Simulation summary

- LaBiO3 (P-3m1): rSCAN mean electron effective mass 0.86 m_e
- Sc3IrO6 (R-3), (0001) in-plane biaxial strain of +1%, no out-of-plane cell relaxation: r2SCAN meta-GGA (remark: doubtful) mean electron effective mass 2.54 m_e
- Si2H7NS (Cc), (001) in-plane biaxial strain of +1.5%, no out-of-plane cell relaxation: TASK mean electron effective mass 0.85 m_e
- Ba2YNbO6 (Fm-3m): DFT (PBEsol) (remark: doubtful) mean electron effective mass 0.65 m_e
- Ti2RuNiBi2 (I-42d), +0.8% (001) biaxial strain: DFT (PBEsol) mean electron effective mass 0.93 m_e
- SnBi4S7 (P-3m1): GLLB-SC mean electron effective mass 0.28 m_e
- Ge4SSe3 (Pm), -2% uniaxial strain along [010]: r2SCAN+rVV10 (remark: doubtful) mean electron effective mass 0.27 m_e
- ZrTeF2 (Pmmn): r2SCAN meta-GGA mean electron effective mass 0.70 m_e
- Cd2HgSnTe4 (P1): r2SCAN meta-GGA mean electron effective mass 0.17 m_e
- AlB6P7 (R3): TASK mean electron effective mass 0.32 m_e
- Ba2BiBr (R-3m): r2SCAN meta-GGA mean electron effective mass 0.42 m_e
- Cs6BiSbS6 (R3m): r2SCAN meta-GGA mean electron effective mass 0.84 m_e
- Ba3Ti2O7 (Imm2): DFT (PBEsol) (remark: doubtful: two programs disagree under PBEsol) mean electron effective mass 0.78 m_e
- ZrGeO4 (zirconium germanate) (Cmmm): SCAN mean electron effective mass 0.39 m_e
- Cu2ZnZrSe3Te (Cm): DFT (PBEsol) mean electron effective mass 0.82 m_e
- RbAgSiH6 (P312): r2SCAN meta-GGA mean electron effective mass 0.38 m_e